polar o-phase (Pca21) ZrO2 (111) film with 5 layers of metal ions and vacuum on both sides, unpassivated film, lattice optimized in the film plane, pre-relaxation areas, c is the polar axis by PBEsol on r²SCAN+rVV10 geometries (remark: not checked against measurements) → bulk energy difference ΔE, parent phase minus monoclinic (P21/c) phase 52.3 meV per cation, difference in vacuum energy level, positively poled face minus negatively poled face -1.41 eV
substrate-free HfO2 film 6 cation layers thick, cut parallel to the (001) plane of the tetragonal P42/nmc crystal, indices for (a, b, c) = (3.6, 3.6, 5.2) Å, 4 H2O(ads) per 25 Å² on each side by LDA on r²SCAN+rVV10 geometries (remark: not checked against measurements) → bulk energy difference ΔE, parent phase minus monoclinic (P21/c) phase 114.6 meV per cation
a free-standing (101) film of 3 cation layers cut from tetragonal (P42/nmc) Hf0.5Zr0.5O2, indexed on a 3.6 × 3.6 × 5.2 Å cell, Hf and Zr in alternate planes, bare by PBEsol on r²SCAN+rVV10 geometries (remark: not checked against measurements) → bulk energy difference ΔE, parent phase minus monoclinic (P21/c) phase 106.6 meV per cation